Simulation summary

Formula & Symmetry & Case & Method & Remark & Result \\
\hline
ScTl$_{2}$SbTe$_{4}$ & P2/m, monoclinic & Pb-on-Tl substitution (Pb$_{Tl}$) (site 1 of 2), 1-in-8 replacement & r2SCAN & - & energy of substitution 0.66 eV \\
HfTaAg & P4/nmm & - & r2SCAN & - & E$_{f}$ -0.04 eV/atom \\
WCrMn$_{4}$ & F-43m, cubic & Fe-on-W substitution (Fe$_{W}$), 1-in-4 replacement & TM & doubtful & DOS near E$_{F}$ (about ±0.4 eV) 1.202 states/eV per atom; spin polarisation in the vicinity of the Fermi level -0.98 %; net magnetic moment of the simulation cell (spin only) 1.596 μ_B; maximum atom-resolved spin moment 1.899 μ_B \\
RuFeIr3 & - & (001) film, about 10 Å thick (on the ordered crystal's own axes) & PBEsol & - & E$_{vac}$ − E$_{F}$ 5.32 eV \\
KLi2Sb & Pmmn & (010) surface, 14.0 Å film & PET-OMat-S (machine-learned potential) & - & surface energy γ 0.33 J/m² \\
Ta$_{3}$Nb$_{4}$C$_{7}$ & R-3m, rhombohedral & - & optPBE-vdW & - & DOS near E$_{F}$ (about ±0.4 eV) 0.346 states/eV per atom \\
Sr$_{3}$RuO$_{6}$ & R-3, rhombohedral & neutral vacancy on the Sr sublattice (V$_{Sr}$), supercell of 40 atoms & N12 & - & DOS near E$_{F}$ (about ±0.4 eV) 0.449 states/eV per atom; spin polarisation in the vicinity of the Fermi level 65.25 %; net magnetic moment of the simulation cell (spin only) 5.999 μ_B; maximum atom-resolved spin moment 1.043 μ_B \\
RhSn$_{4}$ & I4$_{1}$/acd, tetragonal & - & HSE06 & doubtful: it includes the strain energy of another functional's geometry & E$_{f}$ -0.31 eV/atom \\